Simulation summary

Compound, Space group, System, Method, Remark, Result
rhombohedral LaAlO3, R-3c, substitutional indium on the aluminum site (In_{Al}), r2SCAN meta-GGA, -, unpaired electrons (charge +1) 1; unpaired electrons (charge 0) 0.0
Cl added to a threefold-coordinated C atom (bonded to three Si) near the 4H-SiC(0001)–Al2O3 interface, -, "1.0 Å from the Al2O3/4H-SiC(000-1) C-face interface (interface 2), on the 4H-SiC side", HSE06 hybrid DFT, "one site in one model; the site was built around H, so may be tight; a lower structure may be missing; includes a wider rearrangement of the stack; involves a charge that breaks a bond of the interface's own; not checked against measurements", "passivation reaction energy (negative if exothermic) exchanging atoms with Cl2 molecules (Fermi level at mid-gap of 4H-SiC) -2.07 eV; passivation reaction energy (negative if exothermic) from HCl, releasing 1/2 H2 (Fermi level at mid-gap of 4H-SiC) -1.09 eV"
CH3C(C)NC adsorbed on Al/Co-terminated CoAl(110) precovered with 2.2 I per nm², -, 0.91 nm² cell, optB88-vdW//rev-vdW-DF2, the same calculation in rev-vdW-DF2 missed its lab check on clean surfaces, "formation energy (against CH4(g), NH3(g) and H2(g)) 4.53 eV"
"missing oxygen atom in amorphous In-Ga-Zn oxide with In, Ga and Zn in the atomic ratio 1:2:1", -, "average of 4 sites, O surrounded by 2 Ga + 1 Zn", HSE06 hybrid DFT, a learned potential made the glass; not checked against measurements, "lowest single-hop barrier (charge +2, the vacancy moves) 0.80 eV"